Simulation summary

formula; symmetry; case; theory; ionization energy [eV]
ordered In₀.₂Al₀.₈Sb; I-4m2; (100)-oriented surface, 6.6 Å thin film; MGGAC; 5.39